First-principles data

davemaoite (monocalcium silicate) (Pm-3m, No. 221), Ru incorporated on the Si sublattice (Ru_Si), 1/7 substitution; DFT-PBEsol; energy of substitution 6.73 eV
Sr2MoO5 (C2/m), Y substituting for Sr (6-fold site), 1 in 8; DFT-PBEsol; calculated largest gap near E_F 1.891 eV; calculated E_LUMO − E_HOMO 0.369 eV